According to r2SCAN meta-GGA, Na4MoSe5 (P1) has a magnetic moment of 0.0 μB/atom. According to r2SCAN meta-GGA, NbW2CoB3 (Cmcm) has a volume of 10 Å³/atom. According to r2SCAN meta-GGA, Cu2RhO2F (Pnma) has a density of 6.31 g/cm³, an energy above competing phases of 54 meV/atom and a cohesive energy of 4.24 eV/atom. According to r2SCAN meta-GGA, RhSbSe (P213) has an electronic permittivity by r2SCAN of 19.48.